DFT results

formula  symmetry  case  theory  remark  result
amorphous In-Ga oxide (In:Ga = 1:1)  -  O atom (bonded to 2 In and 1 Ga; 3.18 Å from the defect) at an O vacancy (charge +2; the missing O was bonded to 1 In and 2 Ga; nearest metals Ga at 1.8 Å, Ga at 2.3 Å, In at 2.5 Å, In at 3.1 Å and In at 3.4 Å)  LAK on r2SCAN geometries  such values missed their lab check; a learned potential made the glass; the sign means little, as η is near 1  nuclear quadrupole coupling constant C_Q of ¹⁷O -4.18 MHz
amorphous 4:1:1 indium-gallium-zinc oxide  -  Ga atom (neighbours O at 1.82, 1.84, 1.85 and 1.88 Å; nearest metal In at 3.09 Å), defect-free, melt-quenched sample 5  r2SCAN ΔSCF  not checked against measurements; a learned potential made the glass  Ga 2p binding energy relative to the average for gallium in the defect-free film 0.08 eV
amorphous In-Ga mixed oxide with a molar In-to-Ga ratio of 1:2  -  O atom (bonded to 3 Ga; 2.92 Å from the defect) at interstitial H (charge +1; as a hydroxyl; nearest metals Ga at 2.6 Å, Ga at 2.6 Å, Ga at 2.7 Å, Ga at 3.1 Å and In at 3.3 Å)  DFT (r2SCAN)  such values missed their lab check; a learned potential made the glass; includes a lasting rearrangement of the glass  nuclear quadrupole coupling constant C_Q of ¹⁷O 5.26 MHz; quadrupole asymmetry parameter η 0.57
polar-face SiO<sub>2</sub>/4H-SiC structure with one Si atom near the interface replaced by P  -  2.3 Å into the amorphous SiO2 from interface 2, the C face, (000-1), of 4H-SiC against SiO2, at a site bonded to 1 C + 3 O  DFT (r2SCAN)  one site in one model; a metastable level in HSE06; the same calculation in HSE06 missed its lab check  thermodynamic charge-state transition energy (0/-1) measured from the valence band top of 4H-SiC 1.86 eV
the reaction Co(CO)3(NO)* → Co(CO)2(NO)* + CO* on Si-terminated CoSi2(111) precovered with 8.1 Cl per nm²  -  1.12 nm² cell  harmonic transition-state theory on RPBE//rev-vdW-DF2  the surface itself rearranges; may be too fast, as any rise to the separated fragments isn't counted; the reactant is unbound in this method, so this means little  log₁₀ of the forward rate constant k<sub>f</sub> (s⁻¹) at 200 °C -3.3; log₁₀ of the forward rate constant k<sub>f</sub> (s⁻¹) at 300 °C -0.2; log₁₀ of the forward rate constant k<sub>f</sub> (s⁻¹) at 400 °C 2.0
pristine Ta(110)  -  C atom (bonded to H and 2 C, and to 2 Ta of the surface; C-C 1.50 Å, C-surface Ta 2.37 to 2.45 Å) of intact adsorbed pyridine, at a coverage of 0.81/nm²  r2SCAN on r2SCAN+rVV10 geometries  -  Q<sub>Bader</sub> of C (ground state) -0.37 e; Bader charge on C in the core-hole state, including the charge of the hole -1.20 e; increase in the adsorbate's Bader electron population with the core hole (an overestimate of the charge transfer) 0.77
F-covered α-quartz SiO<sub>2</sub>(0001) at 9.7 F nm⁻²  -  etch step (*O)SiF3 + Cl(g) → *O• + SiClF3(g) (Cl• breaking the last Si-O back bond, from the Si side; once the site has reacted with 1 HF), A = 1.44 nm² per surface cell  HSE06-D3(BJ)//r2SCAN+rVV10 with a ωB97M-V cluster correction  not checked against measurements  reaction energy of the product desorption step 0.43 eV
polar Pca2_1 Hf<sub>0.5</sub>Zr<sub>0.5</sub>O<sub>2</sub>(111) slab between the (0001) faces of two ruthenium electrodes shorted together  -  6 cation planes thick, ordered alloy, hcp Ru strained to fit the film, abrupt single-domain model, polarization counted from cubic fluorite, polarized from bottom to top, with one added O atom just under cation plane 6 from the bottom (by its place in the cubic fluorite), one per 45 Å², neutral cell  r2SCAN+rVV10  not checked against measurements; the added atom left the layer that it was put in  formation energy of the added O, relative to O<sub>2</sub> at 0 K, uncorrected -3.34 eV; number of electrons donated by the defect to the bottom electrode's own atoms (Bader analysis) -0.04; defect-induced Bader electron gain of the top electrode's own atoms -0.82; Bader charge of the added O -1.16 e
bare Ir(111) surface  -  band of the antisymmetric C-H stretch of CH3 bonded to Ir (2 modes per cell) at the reacting site before the step Me* → CH2* + H* (earlier: Me is adsorbed alone), A<sub>cell</sub> = 1.0 nm²  rev-vdW-DF2  such values missed their lab check in r2SCAN+rVV10  harmonic freq. (intensity-weighted avg.) 3028 cm-1
wurtzite aluminum nitride  -  substitutional B impurity at the Al site neighboring a substitutional Y impurity at the Al site, charge -1, spin 1/2, about Cs symmetry, nucleus: Al with 4 N at 1.85 to 1.90 Å, 4.6 Å from the atom with the most spin  PBEsol on HSE06 geometries  -  quadrupole coupling constant C<sub>Q</sub>(²⁷Al) 2.33 MHz; net unpaired spin inside the atomic Voronoi polyhedron 0.008 electrons
zinc-blende gallium phosphide  F-43m  substitutional Cl impurity at the P site, charge 0, atom: Ga with 3 P at 2.37 to 2.65 Å, 1 Ga at 2.71 Å and 1 Cl at 2.90 Å, 2.9 Å from the defect  DFT (r2SCAN)  -  QTAIM atomic charge of Ga in the ground state 0.62 e; Ga Bader charge variation ΔQ with respect to the perfect lattice -0.18 e
the reaction Al(CH3)F2* → Al(CH3)F* + F* on Al/Ru-terminated RuAl(110)  -  -  harmonic transition-state theory on optB88-vdW//rev-vdW-DF2  the same calculation in rev-vdW-DF2 missed its lab check on barriers  log₁₀ of the forward rate constant k<sub>f</sub> (s⁻¹) at 200 °C 7.8; log₁₀ of the forward rate constant k<sub>f</sub> (s⁻¹) at 300 °C 8.9; log₁₀ of the forward rate constant k<sub>f</sub> (s⁻¹) at 400 °C 9.5; log₁₀(k_−1/s⁻¹), reverse step, per site with θ = 1 for each reacting adsorbate, T = 300 °C 13.0; reactive sticking coefficient at 300 °C (log10) 0.0
pristine Rh(111)  -  surface Rh atom (bonded to 9 Rh, and to Cl and W of the adsorbate; 0.2 Å above the adsorbate-free surface's top heavy atom) beside intact adsorbed WOCl4, at a coverage of 1.01/nm²  RPBE ΔSCF on r2SCAN+rVV10 geometries  its lab check passed, but had no case like this; partly dissociated, with a bond stretched by over 18%; at best metastable, as a reacted form is lower  binding energy of the Rh 3d5/2 photoemission line (zero at the Fermi level, calibrated using one measured line) 307.04 eV; Rh 3d5/2 core-level shift with respect to the substrate line -0.18 eV
bixbyite-structure In<sub>2</sub>O<sub>3</sub>(111) surface hydroxylated with 3.4 bridge-bonded OH per nm²  -  reaction O-Sn(tBu)(NMe2)2* + H2O → O-Sn(tBu)(NMe2)(OH)* + HNMe2 (co-reactant's ligand exchange; following O-H* + Sn(tBu)(NMe2)3 → O-Sn(tBu)(NMe2)2* + HNMe2; the grafted Sn is bonded to one O of the surface), lateral cell area of 1.78 nm²  r2SCAN+rVV10  this method missed its lab check on barriers; a higher saddle may lie on the way  surface reaction barrier from the adsorbed reactant, E<sub>act</sub> 1.12 eV; saddle-point energy relative to the separated reactants 0.31 eV; reverse barrier height with respect to the products in their adsorbed state 0.59 eV
hydroxylated (001) surface of anatase TiO<sub>2</sub> with 4.7 terminal OH groups per nm²  -  C atom (in C11H24N3Zr; bonded to 3 H and N; one of 6 alike) of reacted ZrCp(NMe2)3 (turned into C11H24N3Zr (with H from the slab, on O)), at a coverage of 0.78/nm²  r2SCAN+rVV10  the real surface's full reconstruction is left out; other products may be lower  distance from C to its nearest bonded H neighbour 1.09 angstrom; largest bond length d(C–H) 1.10 angstrom; C-N bond distance 1.44 angstrom; height above the topmost non-hydrogen atom of the adsorbate-free surface 2.8 angstrom
Cl elimination from adsorbed TaCl<sub>5</sub> to adsorbed TaCl<sub>4</sub> on Al-terminated Al<sub>3</sub>Ta(110) already carrying 7.2 Cl/nm²  -  lateral cell area: 1.4 nm²  RPBE//rev-vdW-DF2  the barrier may be far too high, as the path may not begin at the reactant's lowest pose; the surface itself rearranges; counts from the reactant's rearranged layer; may include a further rebuilding of the surface; DFT didn't follow the whole path; it binds differently on the clean surface  difference in gas-referenced transition-state energy between the covered and clean surfaces (covered − clean) 3.20 eV